FePt2Cu (P4/mmm) / r²SCAN / magnetization M 0.00 Bohr magnetons per atom
cupric sulfide (Pm3̄m) / GGA-PBE / ΔEf 0.39 eV per atom [lab value: CuS (hexagonal, P63/mmc): formation enthalpy -53 kJ/mol]
Mg₃B₂N₄ (P4₂/mcm) / r²SCAN / ΔEf -0.98 eV per atom
Cu₂CoF₉ (P3̄m1) / r2SCAN+U / ΔEf -1.79 eV per atom